Computed values

1. OH⁻-induced Si–O bond breaking in the oxidized-SiGe model compound SiF3-OGe(OH)3 in water, 3 additional explicit water molecules, 1 M etchant, associative mechanism: PBE0-D3(BJ)/SMD//B3LYP-D4 (remark: this method missed its lab check) Gibbs energy of the reactant complex relative to the separated reactants (25 °C) -23.4 kJ/mol, Gibbs energy of the first transition state relative to the separated reactants (Si-O forms and H transfer, 25 °C) -4.8 kJ/mol, Gibbs energy of the first intermediate relative to the separated reactants (adduct, 25 °C) -79.7 kJ/mol, Gibbs energy of the second transition state relative to the separated reactants (Si-O forms, 25 °C) -39.7 kJ/mol, Gibbs energy of the second intermediate relative to the separated reactants (adduct, 25 °C) -39.4 kJ/mol, Gibbs energy of the third transition state relative to the separated reactants (3 H transfers, 25 °C) -18.6 kJ/mol
2. gas-phase dissociative electron attachment e⁻ + nPrOH → nPr⁻ + OH, parent molecule: 1-propanol: ωB97M-V//ωB97X-D3(BJ) (remark: not checked against measurements) thermochemical threshold energy at 0 K 4.05 eV